## orthorhombic Ga4N2AsSb (space group No. 25)
PET-MAD-S 1.6 (machine-learned potential) results
highest zone-centre vibration of the computed cell: 603.1 cm⁻¹

## monoclinic MgCd4Se3S2 (space group No. 5)
HSE06 results
highest zone-centre vibration of the computed cell: 330.5 cm⁻¹
energy of mixing from MgCd4S5 and MgCd4Se5 in the I-4 structure: 1.251 meV/atom

## monoclinic Zn2Sn3O8 (space group No. 12)
r²SCAN+D3(BJ) results
highest zone-centre vibration of the computed cell: 685.1 cm⁻¹

## orthorhombic Ba4AsCl5 (space group No. 71)
HSE06 results
highest zone-centre vibration of the computed cell: 180.8 cm⁻¹

## La2NbVO8 (space group I-4m2)
r2SCAN results
highest zone-centre vibration of the computed cell: 883.8 cm⁻¹
energy of mixing from LaVO4 and LaNbO4 in the I41/amd structure: 1.674 meV/atom

## monoclinic CsBeBrCl2 (space group No. 9)
PBEsol results
highest zone-centre vibration of the computed cell: 598.6 cm⁻¹
energy of mixing from CsBeCl3 and CsBeBr3 in the Cmc21 structure: 1.147 meV/atom

## monoclinic InCl2Br (space group No. 12)
PET-OMAD-S+D3(BJ) (machine-learned potential) results
highest zone-centre vibration of the computed cell: 281.4 cm⁻¹

## monoclinic NaTlSe3 (space group No. 8)
PBEsol results
highest zone-centre vibration of the computed cell: 219.3 cm⁻¹

## monoclinic Bi2AsSeS (space group No. 12)
LDA results
highest zone-centre vibration of the computed cell: 270.5 cm⁻¹
energy of mixing from Bi2AsS2 and Bi2AsSe2 in the C2/m structure: 0.386 meV/atom

## monoclinic Cd2CuInSe4 (space group No. 8)
MACE-MPA-0 (machine-learned potential) results
highest zone-centre vibration of the computed cell: 186.8 cm⁻¹

## tetragonal MgInBr2Cl (space group No. 123)
GAM results
highest zone-centre vibration of the computed cell: 274.5 cm⁻¹

## tetragonal CuMg2AlS4 (space group No. 121)
r2SCAN results
highest zone-centre vibration of the computed cell: 424.9 cm⁻¹